Simulation summary

Crystal & System & Theory & Remark & ³¹P Fermi contact hyperfine constant [MHz] & ³¹P anisotropic hyperfine coupling constant b (A∥ = a + 2b) [MHz] \\
\hline
zinc blende GaP & point defect As$_{\mathrm{Ga}}$, charge -1, spin 1/2, about C3v symmetry, nucleus: P with 3 Ga at 2.33 to 2.35 Å and 1 As at 2.42 Å, 2.42 Å from the atom with the most spin, mean of 3 alike & HSE06 & the isotropic part lacks core polarization & 110 & 41.7 \\